| formula | system | method | remark | quadrupolar coupling constant of ⁹¹Zr [MHz] | quadrupole asymmetry parameter |
|---|---|---|---|---|---|
| monoclinic zirconia | native zirconium interstitial ($\mathrm{Zr_{i}}$), charge -1, spin 1/2, about C1 symmetry, nucleus: Zr with 6 O at 2.13 to 2.48 Å and 2 Zr at 2.63 to 2.67 Å, part of the defect, 2.67 Å from the atom with the most spin | hybrid DFT (HSE06) | not checked against measurements | -56.7 | 0.63 |